Simulation summary

DD-PBE0 on HSE06 geometries gives the Fe interstitial in hexagonal gallium(III) nitride (charge +1, spin 3/2, about C3v symmetry, nucleus: Ga with 4 N at 1.86 to 2.09 Å and 1 Fe at 2.29 Å, 2.29 Å from the atom with the most spin, mean of 3 alike) (remark: the isotropic part lacks core polarization) an isotropic hf interaction constant a of ⁶⁹Ga of -35.8 MHz and an anisotropic part (A∥ − a_iso)/2 of the ⁶⁹Ga hyperfine interaction of 0.56 MHz.
HSE06 predicts that interstitial O next to interstitial O in β-Ga2O3 [C2/m] (charge -1, spin 1/2, about Ci symmetry, nucleus: Ga with 6 O at 1.94 to 2.11 Å, 4.26 Å from the atom with the most spin, mean of 2 alike) (remark: this charge is never the stable one; the isotropic part lacks core polarization) has an isotropic hf interaction constant a of ⁶⁹Ga of 4.03 MHz and an anisotropic part (A∥ − a_iso)/2 of the ⁶⁹Ga hyperfine interaction of 1.34 MHz.